Computed values

Compound; Case; Functional; Remark; Result
a free-standing (010) film of 4 cation layers cut from polar orthorhombic (Pca21) Hf0.5Zr0.5O2; polar axis c, Hf and Zr in alternate planes, with 2 H2O taken up on each face per 27 Å² cell; one-shot HSE06 on r2SCAN+rVV10 orbitals and geometries; the same calculation in r2SCAN+rVV10 missed its lab check; surface energy (mean of both faces, relative to the crystal and free H2O at 0 K) -0.1 J/m²
a free-standing (110) film of 6 cation layers cut from tetragonal (P42/nmc) HfO2; indexed on a 3.6 × 3.6 × 5.2 Å cell, with 2 NH3 taken up on each face per 26 Å² cell; r2SCAN on r2SCAN+rVV10 geometries; "not checked against measurements; it may have no barrier to the lower form; only metastable"; "surface energy (mean of both faces, relative to the crystal and free NH3 at 0 K) 1.0 J/m²; energy relative to the bulk monoclinic (P21/c) phase and free NH3 at 0 K 412.7 meV per cation"